{"formula": "(0001) MoPd2 surface", "sg": "R-3m", "case": "d_slab = 20.2 Å", "xc": "GGA-PBEsol", "electronic DOS in a window of about ±0.2 eV centered on the Fermi energy [states/eV per atom]": 1.081}
{"formula": "(100) YCo2Ge2 surface", "sg": "P4/nmm", "case": "d_slab = 8.0 Å", "xc": "HSE06 hybrid DFT", "remark": "doubtful: it includes the strain energy of another functional's geometry", "γ_surf [J/m²]": 1.66}
{"formula": "HgZn5S6", "sg": "P3m1", "xc": "HSE06 hybrid DFT", "calculated width of the largest electronic gap close to EF [eV]": 2.079, "calculated occupied-unoccupied gap [eV]": 2.079}
{"formula": "(101) Ti2RuNi2Al5 surface", "sg": "P4/mmm", "case": "d_slab = 8.6 Å", "xc": "HISS", "remark": "doubtful: it includes the strain energy of another functional's geometry", "γ_surf [J/m²]": 2.53}
{"formula": "Sr4TaTi3O12", "sg": "Im-3m", "case": "neutral B in an interstitial position, 40-site supercell", "xc": "HSE06 hybrid DFT", "electronic DOS in a window of about ±0.4 eV centered on the Fermi energy [states/eV per atom]": 0.194}
{"formula": "YTlSeTe", "sg": "R3m", "case": "neutral Se self-interstitial, 28-site supercell", "xc": "r2SCAN meta-GGA", "maximum host-atom displacement [Å]": 1.295}
{"formula": "SrNiSn2Ge", "sg": "I4mm", "case": "neutral Ge vacancy, 25-site supercell", "xc": "r2SCAN meta-GGA", "electronic DOS in a window of about ±0.4 eV centered on the Fermi energy [states/eV per atom]": 0.363}
{"formula": "TiAuAl2", "sg": "P4/mmm", "case": "Zr at the Ti position, dopant: Zr, 8.33%", "xc": "HSE06 hybrid DFT", "electronic DOS in a window of about ±0.4 eV centered on the Fermi energy [states/eV per atom]": 0.371}
{"formula": "TiNi4P2", "sg": "P42/mnm", "case": "(001) surface, 3.5 Å film", "xc": "HSE06 hybrid DFT", "electronic DOS in a window of about ±0.2 eV centered on the Fermi energy [states/eV per atom]": 0.654}
{"formula": "In2Al4N5As", "sg": "P3m1", "case": "neutral In vacancy (site 1 of 2), 48-atom simulation cell, with respect to the elemental phases", "xc": "DFT-LDA", "remark": "doubtful: it includes the strain energy of another functional's geometry", "energy of formation [eV]": 3.81}
{"formula": "Pd5Ag2Te", "sg": "I4mm", "case": "I at the Te position, on 1 of 4 sublattice sites", "xc": "r2SCAN+D3(BJ)-ATM+SOC", "remark": "doubtful: it includes the strain energy of another functional's geometry", "energy of substitution [eV]": 1.43}
{"formula": "TiTaRu6", "sg": "P4/mmm", "case": "neutral Ru on the Ta site, 32-atom simulation cell, with respect to the elemental phases", "xc": "N12", "remark": "doubtful: it includes the strain energy of another functional's geometry", "energy of formation [eV]": 0.87}